DFT results

4H-carborundum, Ga-Sc pair (Ga_{Si}–Sc_{Si}), most stable configuration of each charge state
functional: HSE06
remark: not checked against measurements
algebraically smallest eigenvalue of Pij, the elastic dipole tensor, in the -1 charge state with EF at the valence-band edge (positive if the crystal expands): 15.8 eV
elastic dipole P_mid (intermediate eigenvalue, positive for outward expansion of the crystal), charge -1, EF = VBM: 21.2 eV
largest principal value of the elastic dipole tensor in charge state -1 with the Fermi level at the VBM (positive for lattice expansion): 22.0 eV

monoclinic HfO2 (P21/c), N on O's site next to Ta on Hf's site, in its lowest form at each charge
functional: DD-r²SCAN
remark: the supercell may bias an open shell's anisotropy; not checked against measurements
algebraically smallest eigenvalue of Pij, the elastic dipole tensor, in the -1 charge state with EF at the valence-band edge (positive if the crystal expands): -2.2 eV
elastic dipole P_mid (intermediate eigenvalue, positive for outward expansion of the crystal), charge -1, EF = VBM: -1.0 eV
largest principal value of the elastic dipole tensor in charge state -1 with the Fermi level at the VBM (positive for lattice expansion): 5.2 eV

theta-aluminum(III) oxide, Hf-vacancy pair (Hf_{Al}–v_{Al}), most stable configuration of each charge state
functional: HSE06
remark: not checked against measurements
algebraically smallest eigenvalue of Pij, the elastic dipole tensor, in the -2 charge state with EF at the valence-band edge (positive if the crystal expands): -18.2 eV
elastic dipole P_mid (intermediate eigenvalue, positive for outward expansion of the crystal), charge -2, EF = VBM: 15.3 eV
largest principal value of the elastic dipole tensor in charge state -2 with the Fermi level at the VBM (positive for lattice expansion): 20.3 eV